Computed values

amorphous InGaZnO4 of low density (4.75 g/cm³), O atom (bonded to 2 Ga and 2 Zn at 1.91 to 2.10 Å), defect-free, quenched sample 5 by LAK on r2SCAN geometries (remark: such values missed their lab check; a learned potential made the glass) => quadrupole coupling C_Q of ¹⁷O -2.85 MHz